First-principles data

DD-PBE0 on HSE06 geometries run on diamond cubic Si (Fd-3m), C-B pair (C_i–B_Si), charge 0, spin 1/2, about C2v symmetry, nucleus: Si with 1 B at 2.04 Å and 3 Si at 2.34 to 2.39 Å, 2.97 Å from the atom with the most spin, mean of 2 alike (remark: the isotropic part lacks core polarization) finished: Si-29 contact hyperfine constant = -121 MHz, anisotropic part b of the silicon-29 hyperfine interaction (where A∥ = a + 2b) = -7.61 MHz
DD-PBE0 on HSE06 geometries run on 4H-SiC, substitutional W on the Si site (W_Si), 4H polytype, charge 0, spin 1, on the quasi-cubic site of Si, about C3v symmetry, nucleus: Si with 4 C at 1.87 to 1.89 Å, 3.2 Å from the atom with the most spin, mean of 3 alike (remark: the isotropic part lacks core polarization) finished: Si-29 contact hyperfine constant = -30.8 MHz, anisotropic part b of the silicon-29 hyperfine interaction (where A∥ = a + 2b) = -1.57 MHz
r2SCAN on HSE06 geometries run on β-Si3N4 (P6_3/m), C-B pair (C_N–B_Si), charge +1, spin 1/2, on the N site with 3 Si at a mean 1.73 Å, about C1 symmetry, nucleus: Si with 3 N at 1.71 to 1.73 Å and 1 C at 1.88 Å, 1.88 Å from the atom with the most spin (remark: the isotropic part lacks core polarization) finished: Si-29 contact hyperfine constant = 28.7 MHz, anisotropic part b of the silicon-29 hyperfine interaction (where A∥ = a + 2b) = -1.85 MHz
DD-PBE0 on HSE06 geometries run on alpha-quartz SiO2, vacancy-F pair (V_Si–F_O), charge -2, spin 1/2, about C1 symmetry, nucleus: Si with 4 O at 1.61 to 1.62 Å, 4.23 Å from the atom with the most spin (remark: HSE06, which gave the structure, may spread the hole too far; the isotropic part lacks core polarization) finished: Si-29 contact hyperfine constant = -3.42 MHz, anisotropic part b of the silicon-29 hyperfine interaction (where A∥ = a + 2b) = -0.52 MHz